Task: estimate the PBEsol on r2SCAN+rVV10 geometries result for a free-standing (0001) film of 6 cation layers cut from wurtzite (P63mc) ZnO (2×2 cell, with 3 × (NH2⁻ added on the positive face and H⁺ added on the negative face) per 36 Å² cell) (remark: not checked against measurements; the relaxation didn't fully converge; unsure, as the film's gap is nearly or fully closed in r2SCAN+rVV10; sensitive to the arrangement of H).
Answer: vacuum level at the polarization's positive face minus that at its negative face 2.35 eV

Q: What does PBEsol on r2SCAN+rVV10 geometries give for a slab model of the orthorhombic Pca21 Hf0.5Zr0.5O2 (101) surface (free-standing, 8 cation layers) (polar axis: c, ordering: alternate Hf/Zr planes, surface substitution: O → 2 F, count on each face: 2 per 37 Å² cell) (remark: not checked against measurements; it may have no barrier to the lower form; only metastable)?
A: The vacuum level at the polarization's positive face minus that at its negative face is -0.93 eV.

Q: What does LDA on r2SCAN+rVV10 geometries give for a slab model of the orthorhombic Pca21 HfO2 (001) surface (free-standing, 6 cation layers) (polar axis along c, uptake of 1 HF per face per 26 Å² cell, face polarity as cut) (remark: not checked against measurements; the film left that phase as it relaxed, and what it became depends on the search; sensitive to the arrangement of H)?
A: The vacuum level at the polarization's positive face minus that at its negative face is -0.23 eV.